{"compound": "orthorhombic HAuO2", "space_group": "Pnnm, orthorhombic", "system": "pressurized to 10 GPa", "method": "PET-OMat-S (machine-learned potential)", "enthalpy relative to the Pmn21 structure [meV/atom]": 7.130}
{"compound": "rhombohedral cadmium metasilicate (CdSiO3)", "space_group": "R-3, rhombohedral", "system": "pressurized to 2 GPa", "method": "PBEsol", "remark": "doubtful: it includes the strain energy of another functional's geometry", "enthalpy relative to the Pmn21 structure [meV/atom]": -178.3}